Simulation summary

Calculations on a surface Ru atom (bonded to 9 Ru, and to Br of the adsorbate; 1.2 Å below the adsorbate-free surface's top heavy atom) beside reacted Br2 (split into 2 × Br (on Ru)) on O(2×2)/Ru(0001) surface with hcp-site O at 1/4 ML coverage (areal coverage of 0.99 per square nanometer) with PBEsol ΔSCF on r2SCAN+rVV10 geometries (remark: other products may be lower) yield an EB(Ru 3d5/2) (EF = 0, calibrated to one experimental line) of 279.60 eV and a Ru 3d5/2 core-level shift with respect to the substrate line of -0.40 eV.